Formula	Space group	System	Method	Remark	Result
CdAs$_{4}$	P2$_{1}$/c	-	r2SCAN+rVV10	-	crystal density 5.68 g/cm^3; energy above the lowest-energy combination of other phases 4 meV/atom; cohesive energy (E$_{coh}$) 2.79 eV per atom; total DOS at the Fermi energy 0.01 per eV per atom
FeTi15S32	Cm	-	r2SCANh	the magnetic order is undecided	max. atomic moment 3.52 μB; μ$_{0M}$ 0.05 T
LiPd$_{6}$Pb	P6$_{3}$/mmc	(0001) surface plane	the study of adsorption in BEEF-vdW (on RPBE's structures)	-	Bayesian error estimate σ for the adsorption energy of carbon (BEEF-vdW) 0.41 eV; σ(E$_{ads}$) of CH$_{3}$ from the BEEF-vdW ensemble 0.19 eV; σ$_{BEEF}$-vdW(ΔE$_{ads}$(C) − ΔE$_{ads}$(CH$_{3}$)) 0.40 eV
Pt$_{2}$Cu	Pnma	-	r2SCAN meta-GGA	-	volume per atom 14 Å³/atom